First-principles data

[PBEsol on r2SCAN geometries] purple plague (space group Fm-3m), Au-site Ir (remark: not checked against measurements): heat of solution of iridium (references: bulk Ir and bulk Au) = -0.89 eV
[HSE06 hybrid DFT] monoclinic HfO2 (space group P21/c), W on Hf's site next to a vacancy of Hf, charge -1, spin 1/2, about C1 symmetry, nucleus: O with 2 Hf at 2.11 to 2.22 Å, with the most spin (remark: this charge is never the stable one): smallest-magnitude principal value of the ¹⁷O hyperfine tensor = 86.7 MHz, principal component of A(¹⁷O) with the second-largest magnitude = 87.6 MHz, ¹⁷O A-tensor eigenvalue of largest magnitude = -304 MHz, core-polarisation term of the isotropic ¹⁷O HFCC = 111 MHz
[HSE06 hybrid DFT] monoclinic ZrO2 (space group P21/c), F on O's site next to Y on Zr's site, charge -1, spin 1/2, on the O site with 3 Zr at a mean 2.09 Å, about C1 symmetry, nucleus: F with 2 Zr at 2.18 to 2.24 Å, 1 Y at 2.24 Å and 1 O at 2.51 Å, part of the defect, 2.18 Å from the atom with the most spin: ∫(ρ↑ − ρ↓) dV over the atom's Voronoi cell = 0.011 electrons, atomic p spin population ρ_p (PAW sphere) = 0.002 electrons
[transition-state theory on rev-vdW-DF2//r2SCAN+rVV10] clean rhenium (0001) surface, reaction SiH2Cl2 → SiH2Cl* + Cl* (dissociative adsorption), in-plane supercell area 1.05 nm² (remark: r2SCAN+rVV10 missed its lab check on barriers; a lower path may exist): log10 k (s⁻¹) for barrier crossing from the adsorbed state, 100 °C = 8.7, log10 k (s⁻¹) for barrier crossing from the adsorbed state, 200 °C = 9.6, log10 k (s⁻¹) for barrier crossing from the adsorbed state, 300 °C = 10.2, log10 k (s⁻¹) for barrier crossing from the adsorbed state, 400 °C = 10.7
[r2SCAN+rVV10] single Cs atom on free-standing monolayer 1H-WSe2 with a V_WSe6 vacancy complex (one W and its six Se neighbours missing), at its final position after adsorption: net Bader charge of Cs = 0.84 e, Hirshfeld magnetic moment of Cs = 0.00 Bohr magnetons, total spin moment M_tot = 1 Bohr magnetons, d_min(Cs–Se) = 3.57 angstrom
[HSE06 hybrid DFT] a C dangling bond (backed by three Si, a C adatom over a second-layer C) near the interface of nitrided SiO2 on the polar faces of 4H-SiC, 0.5 Å into the amorphous SiO2 from interface 1, the Si face, (0001), of 4H-SiC against nitrided SiO2, total charge 0, reaction: C-H → bare C + H in a nearby bond (remark: one path at one site in one model; this method missed its lab check): ΔE_rxn = 4.96 eV
[r2SCAN+rVV10] parallel bilayer of GaSe-type AlS on GaS sliding from AbbA BccB to AbbA CaaC stacking, bottom-up stacking notation, uppercase anions, strained into a commensurate 1×1 cell (remark: not checked against measurements; the shear stress is rough): peak interlayer shear stress (out of AbbA CaaC stacking) = 265 MPa
[r2SCAN on HSE06 geometries] cubic diamond (carbon), substitutional Be, q = 0, S = 1, approx. Cs point group: summed spin population Σρ(Be) = 0.19 electrons, summed spin population Σρ(C) = 1.80 electrons
[TASK] N_Si near the SiO2/Si(001) interface, 2.9 Å into the Si from interface 2, Si coordination 4 (remark: one site in one model; the same calculation in HSE06 missed its lab check): thermodynamic transition level ε(0/-1) relative to the Si valence band maximum = 0.73 eV
[ωB97M-V//ωB97X-D3(BJ)] complex formed by Nb(CH3)3Cl2 and SiH3N(CH3)2 in the gas phase before they exchange ligands to produce Nb(N(CH3)2)(CH3)3Cl and SiH3Cl, in the singlet electronic state (remark: not checked against measurements): enthalpy minus the summed enthalpies of the isolated reactants, all at 298 K = -17.0 kJ mol⁻¹
[LAK on r2SCAN geometries] a-InGaZnO (In:Ga:Zn = 2:3:1), O atom (bonded to 3 Ga and 1 Zn; 3.61 Å from the defect) at an O vacancy with one H 2.9 Å away (charge -1; as H on metal; the missing O was bonded to 1 In and 2 Ga; the metals nearest to the vacant site are Ga at 1.4 Å, Ga at 1.6 Å, In at 2.2 Å, Ga at 2.8 Å and Ga at 3.5 Å) (remark: such values missed their lab check; a learned potential made the glass; metals trap two of the electrons, and in HSE06 such forms are almost never as stable as charge +1): C_Q (e²qQ/h) of ¹⁷O = 2.05 MHz
[transition-state theory with Eckart tunneling on PW6B95-D3(BJ)//ωB97X-D3(BJ)] abstraction reaction RhH(CO)4 + CF3 → Rh(CO)4 + CHF3 in the gas phase (remark: not checked against measurements; overstated, as the saddle lies below the reactants): log10 of the bimolecular rate constant in cm³/(molecule·s) at 100 °C (high-pressure limit) = -13.5, log10 of the bimolecular rate constant in cm³/(molecule·s) at 200 °C (high-pressure limit) = -13.7, log10 of the bimolecular rate constant in cm³/(molecule·s) at 300 °C (high-pressure limit) = -13.7, log10 of the bimolecular rate constant in cm³/(molecule·s) at 400 °C (high-pressure limit) = -13.8
[r2SCAN+rVV10//rev-vdW-DF2] Si2H6 adsorbed on Si-terminated CoSi2(111) precovered with 1.3 iPr-amd per nm², 1.49 nm² cell, iPr-amd: N,N'-diisopropylacetamidinate (remark: the same calculation in rev-vdW-DF2 missed its lab check on clean surfaces): E_ads (negative if bound) = -0.31 eV
[HISS] amorphous SnO2 containing an H_i defect, E_F at CBM, ½H2 as reference state, 156-atom structure no. 4 (remark: a learned potential made the glass; the activation energy is too high, to judge by measurements on In-Ga-Zn oxides): E_f + E_m (lowest formation energy, long-range migration barrier), q = +1 = -0.55 eV
[r2SCAN+rVV10] otherwise H-terminated Si(110), reaction Ge2H5* + H* → GeH2* + GeH4(g) (elimination from an adsorbed fragment; the group's GeH3 leaves with the other site's H, and its Ge atom bonds to that site) at two bonded surface atoms (Si-Ge2H5 and Si-H), A_cell = 1.25 nm² (remark: the saddle covers only part of the step): μ_z(TS) − μ_z(initial surface) per cell with z pointing out of the surface = -0.05 e Å, Hirshfeld charge on the reacting Si atom in the transition state = 0.11 e, Hirshfeld charge on the reacting H atom in the transition state = -0.06 e
[HSE06 on r2SCAN geometries] amorphous Ga-Zn oxide (Ga:Zn = 5:1), O atom (neighbours Ga at 1.79 Å (which has 3 O), Ga at 2.02 Å (5 O), Ga at 2.16 Å (5 O); 3.0 Å from the defect) at an O vacancy (charge +1; the missing O was bonded to 3 Ga; nearest metals Ga at 1.5 Å, Ga at 1.7 Å, Ga at 3.0 Å, Ga at 3.2 Å and Ga at 3.6 Å) (remark: a learned potential made the glass; this form is never the stable one in HSE06): l = 0 component of the spin population in the atom's PAW augmentation sphere = 0.003 electrons, p-electron spin moment of the atom within its PAW sphere = 0.068 electrons
[harmonic transition-state theory on RPBE//rev-vdW-DF2] CH3CH(CH2)CH3* → CH3C(CH2)CH3* + H* on the Al-terminated Ni2Al3(10-11) surface (remark: the barrier may be too low, as DFT didn't follow the whole path): log10(k_f/s⁻¹) at 200 °C = 4.1, log10(k_f/s⁻¹) at 300 °C = 5.7, log10(k_f/s⁻¹) at 400 °C = 6.8, log10 of the reverse rate constant in s⁻¹ at 300 °C, per site at unit coverages = 5.0
[DFT (PBEsol)] hexagonal germanium dioxide, interstitial Br, in the lowest-energy configuration along its migration path (remark: not checked against measurements): minimum principal component of the elastic dipole tensor, charge state +1, Fermi level at the valence band maximum (positive for expansion) = 4.7 eV, middle principal elastic dipole moment at charge +1, Fermi level at VBM (sign convention: positive expands the crystal) = 5.0 eV, largest eigenvalue of the defect force-dipole tensor at charge +1, with the Fermi level at the valence band edge (positive when the defect expands the lattice) = 8.1 eV
[PBE0-D3(BJ)//ωB97X-D3(BJ)] gas-phase dissociative electron attachment e⁻ + Co(MeCp)(chd) → Co(chd)⁻ + MeCp, chd: 1,3-cyclohexadiene (remark: not checked against measurements; the double hybrid and the other functionals disagree; a ground state's spin is unsure): 0 K thermochemical threshold energy = 3.45 eV
[DD-PBE0 on HSE06 geometries] aluminum nitride, Al-site Ge neighboring an Al vacancy defect, charge 0, spin 1, about C1 symmetry, nucleus: Al with 4 N at 1.87 to 1.89 Å, 1.87 Å from the atom with the most spin, the lower in isotropic coupling's size of 2 such (remark: the isotropic part lacks core polarization): ²⁷Al Fermi contact coupling A_iso = -13.6 MHz, ²⁷Al anisotropic hyperfine constant b (A∥ = a + 2b) = 0.64 MHz
[r2SCAN+rVV10] (0001) surface of α-Al2O3, hydroxylated with 15.3 bridging OH per nm², reaction O-AlMeCl* + N2O → O-AlCl(OMe)* + N2 (oxidant's insertion; following O-H* + AlMe2Cl → O-AlMeCl* + CH4; the grafted Al is bonded to one O and two OH of the surface), A_cell = 1.37 nm²: energy of the slab's highest occupied state with respect to vacuum prior to reaction = -6.27 eV, lowest unoccupied orbital energy of the unreacted slab on the vacuum scale = -1.31 eV, μ_z(TS) − μ_z(initial surface) per cell with z pointing out of the surface = 0.04 e Å, Hirshfeld charge on the reacting Al atom in the transition state = 0.42 e
[DD-PBE0 on HSE06 geometries] zircon-type hafnium silicate, O-site N neighboring Hf-site Ti, q = 0, S = 1/2, approximate Cs symmetry: summed spin population Σρ(Hf) = -0.01 electrons, summed spin population Σρ(N) = 0.88 electrons, summed spin population Σρ(O) = 0.14 electrons, summed spin population Σρ(Si) = 0.01 electrons, summed spin population Σρ(Ti) = -0.02 electrons
[RPBE ΔSCF on r2SCAN+rVV10 geometries] NH/TiN(111) (1 ML, bulk-continuation N sites), Br atom (no bond to the surface; accepting 3 H bonds from N) of reacted HBr (split into Br (with no bond to the surface) and H (on N)), surface coverage 1.08 nm⁻² (remark: its lab check passed, but had no case like this; an idealized termination; other products may be lower): Br 3d5/2 binding energy (referenced to the Fermi level, calibrated to one measured line) = 67.58 eV
[harmonic transition-state theory on r2SCAN+rVV10//rev-vdW-DF2] the reaction CH3OH* → CH3* + OH* on Ru(0001) precovered with 11.8 F per nm², 1.02 nm² cell (remark: the same calculation in rev-vdW-DF2 missed its lab check on clean surfaces' barriers): log10(k_f/s⁻¹) at 200 °C = -13.2, log10(k_f/s⁻¹) at 300 °C = -8.7, log10(k_f/s⁻¹) at 400 °C = -5.5, log10 of the reverse rate constant in s⁻¹ at 300 °C, per site at unit coverages = -0.6, log10 of the reactive uptake coefficient at 300 °C, excluding site blocking by the layer = -13.2
[r2SCAN+rVV10//rev-vdW-DF2] Ti(C6H6)* ⟶ Ti* + C6H6* dissociation on the mixed Si/Ti-terminated (0001) facet of Ti5Si3 (remark: this method puts whole depositions too far uphill; run without spin, with rev-vdW-DF2's change with spin added; the program warned about an electronic state): reaction energy with each species adsorbed separately = 0.45 eV
[RPBE on rescaled r2SCAN geometries] tantalum nitride (space group Fm-3m), freestanding 0.22-nm-thick (100)-oriented thin film, 1-atomic-layer slab, [011] transport direction, 300 K (remark: not checked against measurements): width-normalised Sharvin conductance G_Sh/W = 4.54 G₀/nm, ballistic conductance per unit cross-sectional area = 1.59 ×10¹⁵ S/m², ballistic conductance per area normalized to the bulk value = 0.982, conductivity relative to bulk at the same constant relaxation time = 0.757, percentage of ballistic conductance carried by majority-spin electrons = 52 %
[DFT (PBEsol)] low-cristobalite SiO2(101) (single-silanol coverage: 4.9 nm⁻²), band of the bend of OH bonded to Si (mixed with the Si-O stretch of OH bonded to Si; motion of the slab's own bonds; the lower in wavenumber of 2 such; one mode per cell) at the reacting site after the step O-H* + Hf(MeCp)2Me(OMe) → O-Hf(MeCp)Me(OMe)* + MeCpH, 1.6 nm² per periodic cell (remark: not checked against measurements; the product may have lower forms; rough, from few k-points): infrared intensity per cell, sum of the two in-plane polarizations = 110 km/mol
[harmonic transition-state theory on RPBE//rev-vdW-DF2] reaction Ru(tmm)(CO)3* → Ru(CO)3* + tmm* on Al-terminated RuAl(100) precovered with 14.9 Al per nm², 1.61 nm² cell, tmm: trimethylenemethane (remark: the surface itself rearranges; an adsorbed state may be short-lived; the barrier may be far too high, as the path may not begin at the reactant's lowest pose; the layer is metastable; the path may rise further; only an estimate, as no saddle converged; may be too fast, as any rise to the separated fragments isn't counted; the reactant is unbound in this method, so this means little): log10(k_f/s⁻¹) at 200 °C = 5.7, log10(k_f/s⁻¹) at 300 °C = 7.0, log10(k_f/s⁻¹) at 400 °C = 8.0
[HSE06 on r2SCAN geometries] a-In-Zn-O (cation ratio In:Zn = 1:2), O atom (bonded to 1 In and 3 Zn at 2.01 to 2.21 Å), non-defective cell, melt-quench realization 4 (remark: such values missed their lab check; a learned potential made the glass; the sign means little, as η is near 1): C_Q (e²qQ/h) of ¹⁷O = -2.90 MHz
[RPBE//rev-vdW-DF2] reaction Ir(CH2CHCHCH2)(Cp)* + O* → Ir(cyclo[CCHCHCHCH])(CH2CHCHCH2)* + OH* on Ir(111) precovered with 7.4 O per nm², slab cell with a surface area of 1.61 nm² (remark: the clean surface's cell may differ in width): ΔE_TS relative to the clean surface (gas-phase reference for both) = 0.79 eV
[rev-vdW-DF2] the reaction Mo(NH3)I2* → Mo(NH2)I2* + H* on Mo/N-terminated β-Mo2N(001) (remark: this method puts whole depositions too far uphill; the program warned about an electronic state): reaction energy with each species adsorbed separately = -0.74 eV
[HSE06 hybrid DFT] indium phosphide, In-site Cu, overall spin moment 2 μB when the defect charge is 0, 1 μB when it is -1 (remark: from an extrapolated curve; such barriers missed their lab check, and real ones can be far lower): classical activation energy for electron capture at charge 0, from the CC diagram = 2.25 eV, E_b,p (classical, CC diagram, q = -1 before capture) = 0.07 eV, Marcus hole-capture barrier, q = -1 = 0.05 eV